DFT results

KNaEuNbO₅ (space group P4/nmm, tetragonal), (100) face, thickness t = 8.5 Å
functional: DFT-HSE06
magnetic moment: 0.7 μB per atom

C14 HfFe2 (space group P63/mmc), (10-10) surface, 8.4 Å film
functional: r2SCAN+rVV10
work function Φ: 4.0 eV

Li₄Sr₄As₃P (space group Pm, monoclinic)
functional: DFT-PBEsol
remark: doubtful
orientationally averaged electronic relative permittivity εr,∞: 9.006
static refractive index n(0) averaged over directions: 3.001

Ti8In2C3N3 (space group P-3m1), Al substituting for In, 25% Al
functional: r2SCAN+D3(BJ)-ATM
near-Fermi-level density of states (DOS, window half-width ≈ 0.4 eV): 0.324 states/eV per atom

MnFe₂Ni (space group P3m1, trigonal), (11-20) face, thickness t = 4.9 Å
functional: DFT (LDA)
magnetic moment: 2.5 μB per atom

FeRu₃Zn₁₂ (space group Amm2, orthorhombic)
functional: DFT-r2SCAN
remark: doubtful
mean atomic volume: 13 Å3/atom

double perovskite MgLa₂IrO₆, (010) face, thickness t = 8.4 Å
functional: HISS
theoretical energy band gap: 2.4 eV

PdAl2 (space group Fm-3m), Pb substituting for Pd, 1 in 16
functional: DFT-r2SCAN
remark: doubtful
near-Fermi-level density of states (DOS, window half-width ≈ 0.4 eV): 0.324 states/eV per atom

VRuCoGa (space group P4mm, tetragonal), (110) face, thickness t = 6.3 Å
functional: MVS
near-Fermi-level density of states (DOS, window half-width ≈ 0.2 eV): 0.723 states/eV per atom
spin polarization around the Fermi energy: -34.01 %
maximum atom-resolved spin moment: 0.800 μB

LiCaN (space group P42/mmc), neutral Ca vacancy, 24-atom cell, from the pure elements
functional: MACE-MPA-0+D3(BJ) (machine-learned potential)
E_form: 4.6 eV

ScTaS₄ (space group P2/m, monoclinic), two-dimensional crystal, 1L nanosheet
functional: rev-vdW-DF2
VBM depth below vacuum: 6.2 eV

CrGaSe₃ (space group P-1, triclinic), Al atom occupying a Ga lattice site (Al_Ga), 1 of 6 replaced
functional: DFT-HSE06
theoretical largest gap near EF: 1.451 eV
theoretical HOMO-LUMO gap: 1.451 eV
total spin magnetic moment of the cell: 18 μB
maximum atom-resolved spin moment: 3.150 μB

Co₆Pd (space group I4/mmm, tetragonal)
functional: DFT-PBEsol
remark: without LO-TO splitting
top zone-centre optical mode: 262 1/cm

MnAu₈Cu₂ (space group C2/m, monoclinic)
functional: DFT-PBEsol
theoretical energy band gap: 0.0 eV

Pd₅AuAs (space group P4/mmm, tetragonal), Zn atom occupying a Pd lattice site (Zn_Pd) (11-fold site), 1 of 20 replaced
functional: DFT-r2SCAN
substitution energy: -0.2 eV

NiAgSe₃, (010)-oriented film, ~12 Å thick, indexed on the ordered crystal's axes
functional: DFT (LDA)
near-Fermi-level density of states (DOS, window half-width ≈ 0.2 eV): 0.663 states/eV per atom